DFT results

Crystal	System	Method	Remark	Solute binding energy at the most stable site relative to a substitutional site in bulk Mo, negative if bound [eV]
Zn at the Σ3 (110) twist grain boundary in bcc Mo	one solute atom per 0.84 nm²	DFT-PBEsol	the same calculation in r2SCAN missed its lab check	-0.12